* LaAgSb2 in P4/nmm: r2SCAN E$_f$ -0.85 eV/atom
* C$_3$MoRe$_4$ in P-6m2: r2SCAN E$_f$ -0.10 eV/atom
* K$_2$Te$_{14}$Zn$_{13}$ in P-4m2: HSE06 theoretical E$_g$ 2.02 eV
* C$_3$Hf$_2$Tl$_2$Zr$_2$ (0001) surface in P-3m1: r2SCAN surface formation energy 0.47 J/m2
* fcc Cd (111) surface: r2SCAN surface formation energy 0.37 J/m2; vs experiment: Cd (phase not stated): mean surface energy = 0.67 J/m² (573 K)
* RbLa3Hf4Ta2Te2O24 in P-3: r2SCAN E$_f$ -3.02 eV/atom
* HgCd3Ta4O14 in R-3m: HSE06 theoretical E$_g$ 3.08 eV
* RbS$_2$Tb in R-3m: r2SCAN ρ 4.64 g/cm³, formation energy with respect to competing phases -197 meV atom⁻¹
* C$_4$Nb$_3$Ti in Cmmm: r2SCAN E$_f$ -0.74 eV/atom
* RhIr2S4 in C2/m: r2SCAN V/N 16.1 Å3/atom
* AgF$_4$Y in Pnma: r2SCAN E$_f$ -3.39 eV/atom
* NOTi$_4$ in I4$_1$md: r2SCAN V/N 12.2 Å3/atom
* As$_2$Ge$_{12}$HgSn$_2$ in P-3m1: r²SCAN+rVV10 modulus of rigidity 36 GPa, elastic modulus 90 GPa
* CaNi4B in P6/mmm, interstitial H: r2SCAN binding energy of an extra hydrogen atom to the host lattice 0.51 eV, volume change on inserting one H atom 2.7 Å^3, difference in total cell magnetic moment (with minus without one interstitial H atom) 0.00 Bohr magnetons
* K$_2$S$_3$Sc$_6$Se$_6$ in P2/m: r2SCAN ρ 3.90 g/cm³, formation energy with respect to competing phases 32 meV atom⁻¹, crystal binding energy relative to isolated atoms 4.91 eV/atom, DOS at E$_F$ 0.21 per eV per atom
* α-NbO$_2$: r2SCAN theoretical E$_g$ 0.71 eV; vs experiment: band gap = 0.88 eV
* Cs$_2$MoO$_{12}$PbW$_2$ in C2: r2SCAN ρ 6.45 g/cm³, formation energy with respect to competing phases 16 meV atom⁻¹, crystal binding energy relative to isolated atoms 5.43 eV/atom
* AcB$_2$C (0001) surface in R-3m: r2SCAN E$_{vac}$ − E$_F$ 2.38 eV
* ordered PdIn$_{0.75}$Ga$_{0.25}$Sb in P-43m: r2SCAN V/N 22.1 Å3/atom
* Te$_2$Zr$_3$ in I4/mmm: optB86b-vdW E$_f$ -0.74 eV/atom
* AsCo$_5$ in P4/mmm: r2SCAN modulus of rigidity 40 GPa, elastic modulus 110 GPa
* HgZnSn2P4 in I-4: r2SCAN r2SCAN electronic dielectric constant 12.21
* AlAs$_6$Ga$_3$In$_2$ in P1: evGW0 from r²SCAN E$_g$^dir (evGW₀) 1.44 eV
* Al$_3$Na in Cmcm: r2SCAN modulus of rigidity 23.2 GPa, elastic modulus 60.2 GPa